## Na2Co(SeO4)2·2H2O [P-1, no. 2]
r2SCAN+U results
energy offset ΔE to the next same-spin valence band: 0.09 eV

## CuZnPtO4 [Imma]
r2SCAN results
energy offset ΔE to the next same-spin valence band: 0.06 eV

## CeNa4S8Tb3 [R-3m, no. 166]
r2SCAN results
energy offset ΔE to the next same-spin valence band: 2.04 eV
splitting between the highest spin-up and highest spin-down valence states: 2.02 eV

## CrF5Pb [C2/c, no. 15]
r2SCAN+U results
energy offset ΔE to the next same-spin valence band: 0.03 eV

## K2PbPuS4 [P2/m, no. 10]
r2SCAN+rVV10 results
energy offset ΔE to the next same-spin valence band: 0.34 eV

## RbNi(CN)2Cl [I4/mmm]
r2SCAN results
energy offset ΔE to the next same-spin valence band: 0.17 eV

## Br8NOs2 [P-1, no. 2]
r2SCAN+rVV10 results
energy offset ΔE to the next same-spin valence band: 0.03 eV

## Br6CsPu [R-3m, no. 166]
r2SCAN+rVV10 results
energy offset ΔE to the next same-spin valence band: 0.34 eV

## PaS8Tl3Tm3 [R-3m, no. 166]
r2SCAN+rVV10 results
energy offset ΔE to the next same-spin valence band: 1.23 eV

## Na3LiNp2O6 [P-1]
r2SCAN results
energy offset ΔE to the next same-spin valence band: 0.01 eV

## LiCeBe2H8 [P-3]
r2SCAN results
energy offset ΔE to the next same-spin valence band: 2.21 eV
splitting between the highest spin-up and highest spin-down valence states: 2.24 eV

## CoO6Pb2Te [R-3, no. 148]
r2SCAN+U results
energy offset ΔE to the next same-spin valence band: 0.01 eV

## CoSiF6·6H2O [P-1, no. 2]
r2SCAN+U+rVV10 results
energy offset ΔE to the next same-spin valence band: 0.03 eV
splitting between the highest spin-up and highest spin-down valence states: 0.50 eV

## InK4O12Pu3 [I4/mmm, no. 139]
r2SCAN results
energy offset ΔE to the next same-spin valence band: 0.36 eV

## Co2O10P3 [P-1, no. 2]
r2SCAN+U results
energy offset ΔE to the next same-spin valence band: 0.16 eV

## BrCl5Cs2Re [I4mm, no. 107]
r2SCAN+rVV10 results
energy offset ΔE to the next same-spin valence band: 0.00 eV

## ZnMn2O4 [Fddd]
r2SCAN+U results
energy offset ΔE to the next same-spin valence band: 0.12 eV

## Mg30ZnFeO32 [P4/mmm]
r2SCAN+U results
energy offset ΔE to the next same-spin valence band: 1.87 eV
splitting between the highest spin-up and highest spin-down valence states: 0.99 eV

## CsPaPuO6 [Imma]
r2SCAN results
energy offset ΔE to the next same-spin valence band: 0.01 eV

## olivine-type CaGeMnO4
r2SCAN+U results
energy offset ΔE to the next same-spin valence band: 0.00 eV

## MnNb2O9Sr3 [P-3m1, no. 164]
r2SCAN+U results
energy offset ΔE to the next same-spin valence band: 0.01 eV

## MnSn3S6 [P21/m]
r2SCAN results
energy offset ΔE to the next same-spin valence band: 0.05 eV

## F6VZr [Fm-3m, no. 225]
r2SCAN+U results
energy offset ΔE to the next same-spin valence band: 0.00 eV

## Cm2O2(CO3) [Cmcm, no. 63]
r2SCAN results
energy offset ΔE to the next same-spin valence band: 0.00 eV